DFT results

| Crystal | Case | Functional | Remark | Result |
|---|---|---|---|---|
| α-quartz SiO₂ | B on the Si site (B(Si)), net charge -1 e | r²SCAN | - | ⟨q_Bader⟩ over 4 O atoms at 1.5 Å from the defect centre -1.60 e; ⟨q_Bader⟩ over 4 Si atoms at 2.9 Å from the defect centre 3.23 e; ⟨q_Bader⟩ over 4 O atoms at 3.5 Å from the defect centre -1.62 e; ⟨q_Bader⟩ over 2 O atoms at 3.7 Å from the defect centre -1.62 e; atoms-in-molecules (AIM) charge of one oxygen atom 3.8 Å from the defect's center -1.62 e |
| amorphous Al₂O₃ with 7.2 OH groups/nm² | surface O atom (bonded to H and 2 Al; donating an H bond to O; 2.5 Å below the adsorbate-free surface's top heavy atom) beside intact adsorbed pyrrole, at a coverage of 0.90/nm² | r2SCAN on r2SCAN+rVV10 geometries | one small patch, and a learned potential made the glass; the surface is metastable, as it has a lower form; a bond of the surface opens | ground-state q_Bader(O) -1.57 e; final-state Bader charge of O, including the core-hole charge -0.91 e |